1. TaCl5 adsorbed on bare Ir(111), coverage 0.98 per nm², intact: r²SCAN+rVV10 shortest bond from adsorbate Ta to surface Ir 2.51 Å, shortest bond from adsorbate Cl to surface Ir 2.41 Å, largest change in Ta-Cl bond length on adsorption 0.289 Å